Calculated properties

MgZrRu<sub>4</sub> (space group F-43m), using the MgZrCo<sub>4</sub> cell parameters | PBEsol+DMFT | largest lasting moment of a d shell in the paramagnet 0.109 μB | largest instantaneous moment of a d shell 1.498 μB | mass enhancement of the quasiparticles 1.182
half-Heusler TiIrAs (space group F-43m), -0.5% biaxial strain in the (001) plane | PBEsol+DMFT | largest lasting moment of a d shell in the paramagnet 0.000 μB | largest instantaneous moment of a d shell 1.540 μB
NbVO<sub>5</sub> (space group Ama2), (001) in-plane biaxial strain of +3.6% | PBEsol+DMFT | largest lasting moment of a d shell in the paramagnet 0.031 μB | largest instantaneous moment of a d shell 1.382 μB
MgMnCo<sub>2</sub> (space group P4/mmm), -2.25% (001) biaxial strain, out-of-plane dimension fixed | PBEsol+DMFT | largest lasting moment of a d shell in the paramagnet 2.618 μB | largest instantaneous moment of a d shell 3.026 μB
Sn<sub>2</sub>NbTe<sub>2</sub> (space group I4/mmm) | PBEsol+DMFT | largest lasting moment of a d shell in the paramagnet 0.156 μB | largest instantaneous moment of a d shell 1.807 μB | mass enhancement of the quasiparticles 1.070
PdNiF<sub>6</sub> (space group R-3) | PBEsol+DMFT | largest lasting moment of a d shell in the paramagnet 1.907 μB | largest instantaneous moment of a d shell 1.934 μB
CaRhGe<sub>3</sub> (space group I4mm) | PBEsol+DMFT | largest lasting moment of a d shell in the paramagnet 0.038 μB | largest instantaneous moment of a d shell 1.133 μB | mass enhancement of the quasiparticles 1.022
tetragonal SrRuO<sub>3</sub> (space group I4/mcm) | PBEsol+DMFT | largest lasting moment of a d shell in the paramagnet 1.193 μB | largest instantaneous moment of a d shell 1.841 μB | mass enhancement of the quasiparticles 2.555
V (space group Im-3m) | PBEsol+DMFT | largest lasting moment of a d shell in the paramagnet 0.340 μB | largest instantaneous moment of a d shell 1.932 μB | mass enhancement of the quasiparticles 1.359
Hf<sub>2</sub>V<sub>2</sub>C<sub>3</sub>N (space group Pmmm), using the Hf<sub>2</sub>Ta<sub>2</sub>C<sub>3</sub>N cell parameters | PBEsol+DMFT | largest lasting moment of a d shell in the paramagnet 0.280 μB | largest instantaneous moment of a d shell 1.810 μB | mass enhancement of the quasiparticles 1.306
CaPdN (space group P4<sub>2</sub>/mmc) | PBEsol+DMFT | largest lasting moment of a d shell in the paramagnet 0.047 μB | largest instantaneous moment of a d shell 0.826 μB | mass enhancement of the quasiparticles 1.056
Ru (space group Fm-3m) | PBEsol+DMFT | largest lasting moment of a d shell in the paramagnet 0.127 μB | largest instantaneous moment of a d shell 1.595 μB | mass enhancement of the quasiparticles 1.227
Ta<sub>2</sub>NbC<sub>3</sub> (space group Immm) | PBEsol+DMFT | largest lasting moment of a d shell in the paramagnet 0.100 μB | largest instantaneous moment of a d shell 1.655 μB | mass enhancement of the quasiparticles 1.027
CoPt4 (space group I4/mmm) | PBEsol+DMFT | largest lasting moment of a d shell in the paramagnet 1.462 μB | largest instantaneous moment of a d shell 1.853 μB | mass enhancement of the quasiparticles 2.215
CoMo<sub>3</sub> (space group Immm) | PBEsol+DMFT | largest lasting moment of a d shell in the paramagnet 0.859 μB | largest instantaneous moment of a d shell 1.761 μB | mass enhancement of the quasiparticles 1.948
HfNiGe (space group P6<sub>3</sub>mc) | PBEsol+DMFT | largest lasting moment of a d shell in the paramagnet 0.011 μB | largest instantaneous moment of a d shell 1.012 μB | mass enhancement of the quasiparticles 1.118
FeSb<sub>2</sub> (space group I4/mcm) | PBEsol+DMFT | largest lasting moment of a d shell in the paramagnet 1.248 μB | largest instantaneous moment of a d shell 2.059 μB | mass enhancement of the quasiparticles 2.408
Mn4Fe2Si3Ge3 (space group Imm2) | PBEsol+DMFT | largest lasting moment of a d shell in the paramagnet 1.669 μB | largest instantaneous moment of a d shell 2.434 μB
Mg<sub>2</sub>NbAg<sub>3</sub> (space group P4/mmm) | PBEsol+DMFT | largest lasting moment of a d shell in the paramagnet 0.212 μB | largest instantaneous moment of a d shell 1.821 μB | mass enhancement of the quasiparticles 1.114
B19 VPt | PBEsol+DMFT | largest lasting moment of a d shell in the paramagnet 0.478 μB | largest instantaneous moment of a d shell 1.969 μB | mass enhancement of the quasiparticles 1.488
Sc3Co6Cd2In (space group C2/m) | PBEsol+DMFT | largest lasting moment of a d shell in the paramagnet 0.330 μB | largest instantaneous moment of a d shell 1.425 μB | mass enhancement of the quasiparticles 1.606
TaNi (space group P4/nmm), (001) in-plane biaxial strain of +1.5% | PBEsol+DMFT | largest lasting moment of a d shell in the paramagnet 0.033 μB | largest instantaneous moment of a d shell 1.044 μB | mass enhancement of the quasiparticles 1.110
NbPt<sub>2</sub> (space group Immm) | PBEsol+DMFT | largest lasting moment of a d shell in the paramagnet 0.100 μB | largest instantaneous moment of a d shell 1.721 μB | mass enhancement of the quasiparticles 1.060
ZrGa2-type TiAl<sub>2</sub> | PBEsol+DMFT | largest lasting moment of a d shell in the paramagnet 0.122 μB | largest instantaneous moment of a d shell 1.651 μB | mass enhancement of the quasiparticles 1.154